Simulation summary

Calculations on a random alloy of Gd0.5Dy1.5O3 [Ia-3] with DFT (r2SCAN) yield an average magnitude of the local Gd spin moment (atomic spheres, Dy 4f moments excluded) of 6.85 μB.